Simulation summary

formula	space group	functional	elastic constant C44 [GPa]
hexagonal IrPtCu$_6$	P$\bar{6}$m2	MACE-MPA-0 (machine-learned potential)	39.99